Calculated properties

formula, symmetry, case, theory, remark, result
In2Ga4As5Sb, Pm, "neutral As-on-Ga antisite (site 2 of 4), 24-atom cell, from the pure elements", r2SCAN+D3(BJ), -, E_form 2.1 eV
Ti5Ta3N4, P4mm, "C substituting for N (site 4 of 4), 1 in 16", r2SCAN meta-GGA, "doubtful: the cells may differ in a second way, such as a distortion that only some of them made, so their differences needn't come from the stated change", density of states within about 0.4 eV of the Fermi energy 0.508 states/eV per atom
CsO4Br, I41/amd, -, HSE06+BSE, -, ground-state direct-exciton binding energy 3.507 eV; E_opt (first bright exciton) 4.055 eV
Te2SeO7, #31, "atomically thin sheet, 1 monolayer", r2SCAN+D3(BJ), -, electron effective mass 1.51 m_e